crystal  symmetry  system  method  result
rock-salt CsF  -  neutral F interstitial (F_i), 32 atoms per supercell  PBEsol  total magnetic moment per cell 0.996 Bohr magnetons; largest single-site spin moment (m_max) 0.158 Bohr magnetons
Mg2SnSiN4  I-4  (100) surface, 11.8 Å film  HSE06  theoretical Eg^dir 0.671 eV